1. YLuSi2O7 (C2): DFT-r2SCAN formation energy -3.50 eV per atom